1. ScTiP2 (R-3m), at 15 GPa: r2SCAN near-Fermi-level density of states (DOS, window half-width ≈ 0.2 eV) 0.443 states/eV per atom, mean carrier speed at the Fermi energy 5.014 10⁵ m/s